Cd(NH3)2F2 (C2/m) was studied in r2SCAN+rVV10, where its electric field gradient V_zz at Cd equals -16.0 ×10²¹ V/m², its asymmetry parameter η of the Cd EFG tensor equals 0.42, its electric field gradient V_zz at N equals -5.14 ×10²¹ V/m², its asymmetry parameter η of the N EFG tensor equals 0.23, its unsigned quadrupole coupling constant (QCC) of N equals 2.54 MHz and its maximum nitrogen nuclear quadrupole resonance (NQR) frequency equals 2.05 MHz.

Within r²SCAN, LaY2MgO (P4/mmm) is found to have an electric field gradient V_zz at Mg of -0.23 ×10²¹ V/m², an asymmetry parameter η of the Mg EFG tensor of 0.00, an unsigned quadrupole coupling constant (QCC) of Mg of 1.13 MHz, a maximum magnesium nuclear quadrupole resonance (NQR) frequency of 0.338 MHz, an electric field gradient V_zz at O of -1.19 ×10²¹ V/m² and an asymmetry parameter η of the O EFG tensor of 0.00.

LaCoGa2 (Cmmm) was studied in r²SCAN, where its electric field gradient V_zz at La equals 7.57 ×10²¹ V/m², its asymmetry parameter η of the La EFG tensor equals 0.07, its unsigned quadrupole coupling constant (QCC) of La equals 37.7 MHz, its maximum lanthanum nuclear quadrupole resonance (NQR) frequency equals 8.07 MHz, its electric field gradient V_zz at Co equals -5.84 ×10²¹ V/m² and its asymmetry parameter η of the Co EFG tensor equals 0.44.

Within r²SCAN, IrPtGa2 (P4/mmm) is found to have an electric field gradient V_zz at Ga of -3.69 ×10²¹ V/m², an asymmetry parameter η of the Ga EFG tensor of 0.91, an unsigned quadrupole coupling constant (QCC) of Ga of 15.2 MHz and a maximum gallium nuclear quadrupole resonance (NQR) frequency of 8.62 MHz.

Within r²SCAN, Ca2MgPt4Sn3 (P-4m2) is found to have an electric field gradient V_zz at Ca of 0.89 ×10²¹ V/m², an asymmetry parameter η of the Ca EFG tensor of 0.02, an unsigned quadrupole coupling constant (QCC) of Ca of 0.878 MHz, a maximum calcium nuclear quadrupole resonance (NQR) frequency of 0.188 MHz, an electric field gradient V_zz at Mg of 0.36 ×10²¹ V/m² and an asymmetry parameter η of the Mg EFG tensor of 0.00.

Within r²SCAN, BaSi (Cmcm) is found to have an electric field gradient V_zz at Ba of -2.68 ×10²¹ V/m², an asymmetry parameter η of the Ba EFG tensor of 0.64, an unsigned quadrupole coupling constant (QCC) of Ba of 15.3 MHz, a maximum barium nuclear quadrupole resonance (NQR) frequency of 8.14 MHz, an electric field gradient V_zz at Si of -3.14 ×10²¹ V/m² and an asymmetry parameter η of the Si EFG tensor of 0.99.

Within r²SCAN, TiPt6Cu3 (P21/m) is found to have an electric field gradient V_zz at Ti of 1.07 ×10²¹ V/m², an asymmetry parameter η of the Ti EFG tensor of 0.98, an unsigned quadrupole coupling constant (QCC) of Ti of 6.42 MHz and a maximum titanium nuclear quadrupole resonance (NQR) frequency of 1.23 MHz.

Within r²SCAN, Y4InSnC2 (P-6m2) is found to have an electric field gradient V_zz at C of 0.51 ×10²¹ V/m² and an asymmetry parameter η of the C EFG tensor of 0.00.

LiNb5O8 (P21/c) was studied in r²SCAN, where its electric field gradient V_zz at Li equals 0.23 ×10²¹ V/m², its asymmetry parameter η of the Li EFG tensor equals 0.28, its unsigned quadrupole coupling constant (QCC) of Li equals 0.224 MHz and its maximum lithium nuclear quadrupole resonance (NQR) frequency equals 0.113 MHz.

Ca2Pt4AlSn3 (P-4m2) was studied in r²SCAN, where its electric field gradient V_zz at Ca equals 0.94 ×10²¹ V/m², its asymmetry parameter η of the Ca EFG tensor equals 0.38, its unsigned quadrupole coupling constant (QCC) of Ca equals 0.927 MHz, its maximum calcium nuclear quadrupole resonance (NQR) frequency equals 0.196 MHz, its electric field gradient V_zz at Al equals -0.80 ×10²¹ V/m² and its asymmetry parameter η of the Al EFG tensor equals 0.00.

Within r²SCAN, 6H hexagonal perovskite Ba3SrTa2O9 is found to have an electric field gradient V_zz at Sr of -4.63 ×10²¹ V/m², an asymmetry parameter η of the Sr EFG tensor of 0.00, an unsigned quadrupole coupling constant (QCC) of Sr of 34.2 MHz, a maximum strontium nuclear quadrupole resonance (NQR) frequency of 5.70 MHz, an electric field gradient V_zz at Ta of 14.4 ×10²¹ V/m² and an asymmetry parameter η of the Ta EFG tensor of 0.00.

Within r2SCAN+rVV10, CuP15 (P-1) is found to have an electric field gradient V_zz at Cu of -2.08 ×10²¹ V/m², an asymmetry parameter η of the Cu EFG tensor of 0.18, an unsigned quadrupole coupling constant (QCC) of Cu of 11.1 MHz and a maximum copper nuclear quadrupole resonance (NQR) frequency of 5.56 MHz.

Within r²SCAN, Ca4Au2Ge (R-3m) is found to have an electric field gradient V_zz at Ge of 1.83 ×10²¹ V/m², an asymmetry parameter η of the Ge EFG tensor of 0.00, an unsigned quadrupole coupling constant (QCC) of Ge of 8.69 MHz and a maximum germanium nuclear quadrupole resonance (NQR) frequency of 1.45 MHz.

Hf2GeSb3 (P-4m2) was studied in r²SCAN, where its electric field gradient V_zz at Hf equals -7.31 ×10²¹ V/m², its asymmetry parameter η of the Hf EFG tensor equals 0.11, its unsigned quadrupole coupling constant (QCC) of Hf equals 596 MHz, its maximum hafnium nuclear quadrupole resonance (NQR) frequency equals 128 MHz, its electric field gradient V_zz at Ge equals -16.7 ×10²¹ V/m² and its asymmetry parameter η of the Ge EFG tensor equals 0.00.

TaMn2Al5 (I4/mmm) was studied in r²SCAN, where its electric field gradient V_zz at Ta equals -7.47 ×10²¹ V/m², its asymmetry parameter η of the Ta EFG tensor equals 0.00, its unsigned quadrupole coupling constant (QCC) of Ta equals 572 MHz, its maximum tantalum nuclear quadrupole resonance (NQR) frequency equals 123 MHz, its electric field gradient V_zz at Mn equals 4.35 ×10²¹ V/m² and its asymmetry parameter η of the Mn EFG tensor equals 0.00.

Within r²SCAN, MgAu6Ge2 (C2/m) is found to have an electric field gradient V_zz at Mg of 1.84 ×10²¹ V/m², an asymmetry parameter η of the Mg EFG tensor of 0.13, an unsigned quadrupole coupling constant (QCC) of Mg of 8.84 MHz, a maximum magnesium nuclear quadrupole resonance (NQR) frequency of 2.64 MHz, an electric field gradient V_zz at Ge of -5.67 ×10²¹ V/m² and an asymmetry parameter η of the Ge EFG tensor of 0.11.

Within r²SCAN, Ir5Zn2SiB2 (P4/mbm) is found to have an electric field gradient V_zz at Zn of 3.26 ×10²¹ V/m², an asymmetry parameter η of the Zn EFG tensor of 0.52, an unsigned quadrupole coupling constant (QCC) of Zn of 9.61 MHz, a maximum zinc nuclear quadrupole resonance (NQR) frequency of 2.75 MHz, an electric field gradient V_zz at Si of 3.15 ×10²¹ V/m² and an asymmetry parameter η of the Si EFG tensor of 0.00.

Within r2SCAN+rVV10, CsTlNbBr6 (C2/c) is found to have an electric field gradient V_zz at Cs of 8.89 ×10²¹ V/m², an asymmetry parameter η of the Cs EFG tensor of 0.26, an unsigned quadrupole coupling constant (QCC) of Cs of 0.737 MHz, a maximum cesium nuclear quadrupole resonance (NQR) frequency of 0.157 MHz, an electric field gradient V_zz at Tl of 9.54 ×10²¹ V/m² and an asymmetry parameter η of the Tl EFG tensor of 0.19.

ZnGaPS (R3m) was studied in r²SCAN, where its electric field gradient V_zz at Zn equals -3.59 ×10²¹ V/m², its asymmetry parameter η of the Zn EFG tensor equals 0.00, its unsigned quadrupole coupling constant (QCC) of Zn equals 10.6 MHz, its maximum zinc nuclear quadrupole resonance (NQR) frequency equals 3.18 MHz, its electric field gradient V_zz at Ga equals 6.48 ×10²¹ V/m² and its asymmetry parameter η of the Ga EFG tensor equals 0.00.

Within r2SCAN+U, ZnFeSnO4 (P4122) is found to have an electric field gradient V_zz at Zn of 1.81 ×10²¹ V/m², an asymmetry parameter η of the Zn EFG tensor of 0.53, an unsigned quadrupole coupling constant (QCC) of Zn of 5.34 MHz, a maximum zinc nuclear quadrupole resonance (NQR) frequency of 1.53 MHz, an electric field gradient V_zz at Fe of 18.0 ×10²¹ V/m² and an asymmetry parameter η of the Fe EFG tensor of 0.18.

Within r²SCAN, Mg4Ir7P6 (Im-3m) is found to have an electric field gradient V_zz at Mg of 3.44 ×10²¹ V/m², an asymmetry parameter η of the Mg EFG tensor of 0.00, an unsigned quadrupole coupling constant (QCC) of Mg of 16.5 MHz, a maximum magnesium nuclear quadrupole resonance (NQR) frequency of 4.96 MHz, an electric field gradient V_zz at P of -0.36 ×10²¹ V/m² and an asymmetry parameter η of the P EFG tensor of 0.00.

HfP2S6 (R3) was studied in r2SCAN+rVV10, where its electric field gradient V_zz at Hf equals -11.5 ×10²¹ V/m², its asymmetry parameter η of the Hf EFG tensor equals 0.00, its unsigned quadrupole coupling constant (QCC) of Hf equals 935 MHz and its maximum hafnium nuclear quadrupole resonance (NQR) frequency equals 200 MHz.

LaPt2Zn9 (I41/amd) was studied in r²SCAN, where its electric field gradient V_zz at La equals -0.80 ×10²¹ V/m², its asymmetry parameter η of the La EFG tensor equals 0.00, its unsigned quadrupole coupling constant (QCC) of La equals 3.99 MHz and its maximum lanthanum nuclear quadrupole resonance (NQR) frequency equals 0.855 MHz.

Within r2SCAN+U, DyCu(TeO3)2Cl (P21/c) is found to have an electric field gradient V_zz at Cu of -14.4 ×10²¹ V/m², an asymmetry parameter η of the Cu EFG tensor of 0.16, an unsigned quadrupole coupling constant (QCC) of Cu of 76.6 MHz, a maximum copper nuclear quadrupole resonance (NQR) frequency of 38.5 MHz, an electric field gradient V_zz at Cl of 2.76 ×10²¹ V/m² and an asymmetry parameter η of the Cl EFG tensor of 0.95.